DFT results

We ran r²SCAN+rVV10 on the reaction Mg-O + HF → Mg-F + H-O of one molecule with one Mg-O bond in MgAl2O4 (amorphous) (at one 2.12 Å bond picked for a low product, with the attacked Mg bonded to 5 O, and the leaving O to 1 Al and 3 Mg at angles of 83°, 88° and 128° to the bond, in the product) (remark: a learned potential made the glass; other bonds change too; the molecule falls apart with no barrier; the attacked bond doesn't fully break) and found that its Bader charge of the attacked Mg is 1.70 e, its Bader charge of the leaving O is -1.50 e, its Bader charge of the molecule's F is -0.90 e and its Bader charge of the transferred H is 0.63 e.